Computed values

CuRuZrMg in #99 by DFT (PBEsol) -> ρλ figure of merit for c-axis transport 10.21 10⁻¹⁶ Ω m², ν_VRH 0.314, polycrystalline longitudinal elastic wave velocity vl 4.974 km/s, transverse elastic wave velocity in the polycrystal 2.590 km/s, Debye temperature from elastic wave velocities 341.0 K
VMoSi in #129 by DFT (PBEsol) -> ρλ figure of merit for c-axis transport 27.41 10⁻¹⁶ Ω m²
BaIr2P2 in I4/mmm, on the lattice of BaIr2As2 by DFT (PBEsol) -> ρλ figure of merit for c-axis transport 15.13 10⁻¹⁶ Ω m²
InAgTiZr in #99, lattice parameters set to ZrTiCuIn values by DFT (PBEsol) -> ρλ figure of merit for c-axis transport 29.39 10⁻¹⁶ Ω m²
Ga2PdCaGe in #107 by r2SCAN meta-GGA -> ρλ figure of merit for c-axis transport 19.17 10⁻¹⁶ Ω m²
TiPd2Cu in I4/mmm by r2SCAN meta-GGA -> ρλ figure of merit for c-axis transport 9.085 10⁻¹⁶ Ω m²
Hf2O in #136 by r2SCAN meta-GGA -> ρλ figure of merit for c-axis transport 14.92 10⁻¹⁶ Ω m²
ScY2CdN in #123 by r2SCAN meta-GGA -> ρλ figure of merit for c-axis transport 25.41 10⁻¹⁶ Ω m²